{"formula": "tetragonal FeMoTa4", "sg": "P4/mmm, No. 123", "case": "(103) surface plane, top layer FeMoTa4, then FeMoTa4", "xc": "r2SCAN meta-GGA", "average surface stress (fxx + fyy)/2 (positive in tension) [N/m]": 3.4}
{"formula": "orthorhombic Ti3O3N2", "sg": "Cmcm, No. 63", "case": "(110) surface plane, top layer 2 N, then O", "xc": "r2SCAN meta-GGA", "average surface stress (fxx + fyy)/2 (positive in tension) [N/m]": 1.5}
{"formula": "monoclinic ZrHfO", "sg": "P21/c, No. 14", "case": "(131) surface plane, top layer ZrHfO, then ZrHfO", "xc": "r2SCAN meta-GGA", "average surface stress (fxx + fyy)/2 (positive in tension) [N/m]": 0.9}
{"formula": "monoclinic PbCs4O3", "sg": "P21, No. 4", "case": "(100) surface plane, top layer Cs, then Cs and O", "xc": "r²SCAN+rVV10", "average surface stress (fxx + fyy)/2 (positive in tension) [N/m]": 0.0}
{"formula": "tetragonal ZnAg2P2O7", "sg": "P42/mnm, No. 136", "case": "(001) surface plane, top layer half a layer of Ag, then 7 O", "xc": "r2SCAN meta-GGA", "average surface stress (fxx + fyy)/2 (positive in tension) [N/m]": -0.1}
{"formula": "orthorhombic Zn2PtSc", "sg": "Pmmn, No. 59", "case": "(010) surface plane, top layer half a layer of ScPt, then Zn", "xc": "r2SCAN meta-GGA", "average surface stress (fxx + fyy)/2 (positive in tension) [N/m]": 1.2}
{"formula": "SrNi2As2", "sg": "I4/mmm", "case": "(101) surface, ending in As over Ni", "xc": "r2SCAN meta-GGA", "average surface stress (fxx + fyy)/2 (positive in tension) [N/m]": 1.5}
{"formula": "Hf7ZrO16", "sg": "P-1", "case": "(100) surface, ending in 2 O over 2 O and Hf2O2", "xc": "r2SCAN meta-GGA", "average surface stress (fxx + fyy)/2 (positive in tension) [N/m]": -0.1}
{"formula": "hexagonal Sn3Zr5S", "sg": "P63/mcm, No. 193", "case": "(10-10) surface plane, top layer Sn, then Zr", "xc": "r2SCAN meta-GGA", "average surface stress (fxx + fyy)/2 (positive in tension) [N/m]": 3.1}
{"formula": "tetragonal CuZrSc2", "sg": "P4/mmm, No. 123", "case": "(110) surface plane, top layer CuZrSc2, then CuZrSc2", "xc": "r2SCAN meta-GGA", "average surface stress (fxx + fyy)/2 (positive in tension) [N/m]": 1.2}
{"formula": "HfZr4C5", "sg": "I4/mmm", "case": "(101) surface, ending in half a plane of C over Zr, C, Zr, C and Hf", "xc": "r2SCAN meta-GGA", "average surface stress (fxx + fyy)/2 (positive in tension) [N/m]": -0.1}
{"formula": "monoclinic VMgN2", "sg": "P2/c, No. 13", "case": "(111) surface plane, top layer VMgN2, then VMgN2", "xc": "r2SCAN meta-GGA", "average surface stress (fxx + fyy)/2 (positive in tension) [N/m]": 3.9}
{"formula": "hexagonal TiAlLa3S7", "sg": "P63, No. 173", "case": "(10-10) surface plane, top layer S, then S and La", "xc": "r2SCAN meta-GGA", "average surface stress (fxx + fyy)/2 (positive in tension) [N/m]": 1.0}
{"formula": "Sc2Co3Ir", "sg": "R-3m", "case": "(10-11) surface, ending in half a plane of Co over Sc", "xc": "r2SCAN meta-GGA", "average surface stress (fxx + fyy)/2 (positive in tension) [N/m]": 3.3}
{"formula": "double perovskite ReBa2NaO6", "case": "(111) surface plane, top layer half a layer of Na, then Ba", "xc": "r2SCAN meta-GGA", "average surface stress (fxx + fyy)/2 (positive in tension) [N/m]": 0.5}
{"formula": "cubic Bi4Ba3O12", "sg": "Im-3m, No. 229", "case": "(110) surface plane, top layer half a layer of Ba2Bi2, then O", "xc": "r2SCAN meta-GGA", "average surface stress (fxx + fyy)/2 (positive in tension) [N/m]": 1.1}